Calculated properties

crystal & symmetry & system & theory & remark & result \\
\hline
NbC & Fm-3m & Zn incorporated on the C sublattice & optB86b-vdW on r2SCAN geometries & not checked against measurements & heat of solution of zinc (references: bulk Zn, diamond-phase carbon) 3.19 eV \\
gaseous Pt(NH2)(acac) & - & name: (acetylacetonato)(amido)platinum & ωB97M-V//ωB97X-D3(BJ) & - & Pt 5d contribution to the orbital from which the electron is removed in vertical ionisation 56 %; Pt 6s contribution to the orbital from which the electron is removed in vertical ionisation 22 %; N 2p contribution to the orbital from which the electron is removed in vertical ionisation 11 %; O 2p contribution to the orbital from which the electron is removed in vertical ionisation 4 %; RMS radius of the orbital vacated by vertical ionization 1.4 Å \\